Computed values

Ba₂TiSnO₆ [P4/mmm] by GGA-PBEsol → calculated band gap 1.82 eV
Sb₄S₃SeTe₂ [Pm] by PBE+D3(BJ) → calculated band gap 0.20 eV
hcp Ag [P63/mmc], (0001) surface, 4.7 Å film by vdW-DF-C09 → calculated band gap 0.00 eV; vs measured: bulk Ag (phase not stated): band gap = 0 eV (a metal, no gap)
NbPt₂(010) slab [Immm], 4.0 Å thick layer by GGA-PBE → calculated band gap 0.00 eV